First-principles data

HISS run on TaAg2AsO6 in P-1, triclinic, at the lattice parameters of Ag2VAsO6 finished: computed band gap = 4.1 eV